a-InGaO (In:Ga = 1:2), O atom (bonded to 1 In and 2 Ga at 1.80 to 2.39 Å), melt-quench model no. 6, without defects by r²SCAN with semicore states (remark: such values missed their lab check; a learned potential made the glass) => ¹⁷O quadrupolar coupling constant C_Q 5.00 MHz
GaAlSb2 (#115), Sc_Ga, alloy with ordered site occupancies, growth conditions best suited to forming the defect, μ_Sc − μ_Sc(elemental) = -2.27 eV, μ_Ga − μ_Ga(elemental) = -0.41 eV by r²SCAN+rVV10 with HSE06 band edges (remark: not checked against measurements) => E_form at the VBM (q = 0) 1.53 eV, E_form at the VBM (q = -1) 3.02 eV, formation energy with the Fermi level at midgap 1.53 eV
GaN(10-10) (one OH per top Ga, one H per top N) after HF adsorption of 6.1 nm⁻², A = 0.99 nm² per surface cell by HSE06//r²SCAN+rVV10 (remark: a rebuilt layer, which a real surface needn't reach) => vacuum potential energy step change from the unmodified surface, relative to the deep-slab potential -0.55 eV
NH2* on clean W2N(001) (tetragonal, β-Mo2N prototype), non-dissociative adsorption, θ = 0.68 nm⁻² by r²SCAN+rVV10 (remark: the surface is metastable, as it has a lower form) => net Bader charge of the adsorbate -0.53 e, adsorption-induced work function change -0.17 eV, modulus of the adsorbate's Hirshfeld-projected spin magnetic moment 0.00 Bohr magnetons
near-interfacial B_i defect in a SiO2/Si3N4 stack, 1.1 Å into the amorphous Si3N4 from interface 2, bonded to 1 N + 2 O at charge +3, bonded to 1 N + 1 O + 1 Si at charge -1 by HSE06 (remark: one site in one model; its rebonding leaves an atom further out short of a bond; the defect moves or rebonds away from this site) => total spin magnetisation in charge state +2 1 Bohr magnetons, d_min of the B atom (bond to O, q = +2) 1.355 Å, IAO partial charge on B (charge state +2) 0.62 e, Hirshfeld spin population of the most spin-polarized atom, Si, charge state +2 0.54 Bohr magnetons
reaction CH3OH* → CH3* + OH* on Ir(211) precovered with 1.6 hfac per nm², 1.82 nm² cell, hfac: hexafluoroacetylacetonate by optB88-vdW//rev-vdW-DF2 (remark: not checked against measurements) => ΔrE for separately adsorbed species -0.55 eV
α-germanium, Cr_Ge, at the measured lattice, charge -1, spin 3/2, about C3v symmetry, nucleus: Cr with 4 Ge at 2.45 to 2.46 Å, part of the defect and with the most spin by DD-PBE0 on HSE06 geometries (remark: not checked against measurements; may be spin-contaminated; sensitive to the k-mesh; rough, as it's sensitive to the k-mesh) => eQV_zz/h at the ⁵³Cr nucleus 24.1 MHz
unsupported (0001) nanosheet of 6 cation layers taken from the wurtzite polymorph of ZnO (P6_3mc), without adsorbed species by r²SCAN+rVV10 (remark: not checked against measurements; the relaxation didn't fully converge; it may have no barrier to the lower form; only metastable) => ratio of mid-film to bulk polar displacement along the bulk polar direction 61 %, mid-film cation–anion polar displacement (in-plane magnitude) 0.001 Å, polar displacement Δz (cation minus anion) in the central layers of the slab, toward the positive surface 0.378 Å
hydroxylated (101) face of α-cristobalite (SiO2) bearing 4.9 Q³ silanols per nm², etch step (*NH)2(*O)SiF + CH3F(g) → (*NH)2SiF2 + *OCH3 (CH3F breaking the Si-O back bond; NH in place of two of the site's O neighbours), 1.63 nm² slab model by HSE06-D3(BJ)//r²SCAN+rVV10 (remark: not checked against measurements) => product energy relative to the separated reactants 0.59 eV
reactant-complex minimum on the gas-phase potential energy surface for the protolysis Zn(C2H5)2 + (CH3)3CNH2 → Zn((CH3)3CNH)(C2H5) + C2H6, 2S+1 = 1 by ωB97X-D3(BJ) => Zn–C distance (bond broken in the reaction) 1.99 Å, Mayer bond order (MBO) of the Zn–C bond cleaved during the reaction 0.95, H–N distance (bond broken in the reaction) 1.02 Å, Mayer bond order (MBO) of the H–N bond cleaved during the reaction 0.95, r_Zn–N (bond formed during the reaction) 2.28 Å, Zn–N Mayer BO (bond made in the reaction) 0.23
a-ZrSiO4, reaction Zr-O + NH3 → Zr-NH2 + H-O of one molecule with one Zr-O bond, one representative bond of length 2.24 Å between the attacked Zr (bound to 6 O) and the departing O (bound to 1 Si and 2 Zr, at 106° and 129° to the bond) by r²SCAN+rVV10 (remark: barely checked against measurements; a learned potential made the glass; other bonds change too; probably about 0.2 eV too low, to judge by coupled cluster on molecules; the search is unsure in glasses with a metal; includes the molecule's move from another atom, where it may react more easily; the attacked bond doesn't fully break) => barrier to reaction from the molecule's energetically most favourable state beside the bond 3.53 eV
zinc-blende ZnS (F-43m), vacancy of S, net spin 0 μB at charge +2 and 1 μB at charge +1 by r²SCAN + one-dimensional multiphonon theory with HSE06 coupling (remark: one charge is never the lowest (negative U); from an extrapolated curve; near or past the s-wave limit, so it only shows fast capture; such values missed their lab check badly, and real capture can be far faster) => electron capture cross-section σn at 300 K via direct multiphonon emission, defect charge q = +2 before capture 1.8e-12 cm²
dipalladium silicide (#189), Co_Pd, most stable of the symmetry-inequivalent sites, chemical-potential limits from the pure elements or the onset of spontaneous vacancies, other compounds neglected by r2SCAN (remark: not checked against measurements) => dissolution energy of Co from bulk Co (Pd-rich) 0.98 eV, dissolution energy of Co from bulk Co (Si-rich) -0.06 eV
Sr single atom on a free-standing 1H-MoS2 monolayer with a single O-for-S substitution in the top S layer by rev-vdW-DF2 on r²SCAN+rVV10 geometries (remark: the same calculation in r2SCAN+rVV10 missed its lab check; may not be converged) => E_bind at the most favourable binding site, free-atom reference, positive when bound 2.07 eV, penetration transition-state energy vs. free atom 5.65 eV, most favourable site energy, adatom on the perfect sheet taken as zero -0.77 eV, energy at the top of the pass-through path measured from the adatom state on the pristine monolayer 6.95 eV
gallium monoarsenide (#216), As vacancy at the Ga core of the 60° perfect dislocation, Burgers vector 1/2⟨110⟩, line along ⟨110⟩, glide plane (111), core structure: glide set, with a 5/7 ring and a single period, one defect per 16.0 Å of line by r2SCAN (remark: this method missed its lab check in Si; includes the potential of a charged line, which depends on the cell) => binding energy to the dislocation (positive = attractive) at a Fermi level 0.16 eV above the VBM 1.39 eV, binding energy to the dislocation (positive = attractive) at a Fermi level 0.72 eV above the VBM 2.20 eV
gaseous Nb(tBu)Cl4, name: (tert-butyl)tetrachloroniobium by G0W0@ωB97X-D3(BJ)//ωB97X-D3(BJ) (remark: not checked against measurements) => binding energy of occupied level 7, counted from the highest, with levels of like energy grouped 13.2 eV, binding energy of occupied level 8, counted from the highest, with levels of like energy grouped 13.5 eV, binding energy of occupied level 9, counted from the highest, with levels of like energy grouped 13.8 eV, binding energy of occupied level 10, counted from the highest, with levels of like energy grouped 13.9 eV, binding energy of occupied level 11, counted from the highest, with levels of like energy grouped 14.2 eV, binding energy of occupied level 12, counted from the highest, with levels of like energy grouped 14.6 eV
an adlayer of Cp on Si/Ti-terminated Ti5Si3(0001), 1.44 nm² cell by rev-vdW-DF2 (remark: the surface itself rearranges; the program warned about an electronic state) => Φ at 2.8 adsorbates per nm² 3.82 eV, Δq_Bader per adsorbate (mean, negative for electron gain) at 2.8 nm⁻² -0.70 e
a-Ta3N5, reaction Ta-N + NH3 → Ta-NH2 + H-N of one molecule with one Ta-N bond, one typical site with d(Ta–N) = 2.04 Å, CN(attacked Ta) = 6 N, CN(leaving N) = 4 Ta, ∠Ta–N–Ta = 99°, 112° and 127° to this bond by transition-state theory on r²SCAN+rVV10 (remark: not checked against measurements; a learned potential made the glass; other bonds change too; the search is unsure in glasses with a metal; includes the molecule's move from another atom, where it may react more easily; the attacked bond doesn't fully break; no tunnelling or back reaction) => log10(k/s⁻¹) at 400 °C, with the molecule already next to the bond -11.4, log10(k/s⁻¹) at 900 °C, with the molecule already next to the bond -0.8
gaseous HfH4, name: hafnium tetrahydride by CCSD(T)//ωB97X-D3(BJ) => adiabatic electron affinity 0.47 eV
galena (lead monosulfide), Sn_S by r²SCAN+rVV10 (remark: this charge state isn't settled) => nearest-neighbour distance dNN of Sn (neighbour: Pb), charge 0 3.01 Å, off-center displacement of Sn (charge state 0) 0.00 Å
an adatom of Ti on free-standing monolayer WSe2 (2H) under 4% biaxial tension by dielectric-dependent range-separated hybrid r²SCAN (remark: a shallow level, mostly set by the cell's size; depends on the cell's size; the same atoms are lower as another defect; such values missed their lab check) => charge-state transition level (+/0) referenced to the VBM 1.26 eV, charge-state transition level (+/0) under the CBM 0.70 eV, (+1/0) transition level referenced to vacuum -4.59 eV
elemental rhodium (#225), (111) cleavage with W replacing Rh atoms at the fracture plane, W coverage 4.0 atoms nm⁻² or 1 per 4 primitive 1×1 cells, no net cell charge, cleavage through a 2.19 Å interlayer gap by r²SCAN+rVV10 on r²SCAN geometries (remark: not checked against measurements; r2SCAN probably overstates the clean faces' magnetism) => relaxed work of separation W_sep (both surfaces combined) 5.70 J m⁻²
nickel (#225), P_i, ferromagnetic, lowest-energy site, P coordinated by 6 Ni, referenced to PH3 with H2 released by RPBE (remark: not checked against measurements) => heat of solution without zero-point correction 1.22 eV, dissolution energy including zero-point vibrational energy 1.07 eV
second transition state in the aqueous cleavage of the Y-O bond of Y(OH)2(H2O)-OSi(OH)3 (a cluster model of a silicate of Y) by H2O2 (keeping its O-O bond), 3 further explicit waters, etchant at 1 mol/L, a path on which the metal first binds the new group; at this point: Y-O breaks by ωB97M-V/SMD//B3LYP-D4 => Wiberg index of the scissile Y–O bond to the leaving group 0.11, IAO atomic charge at the Y centre 1.42 e, IAO atomic charge on the departing O atom -1.05 e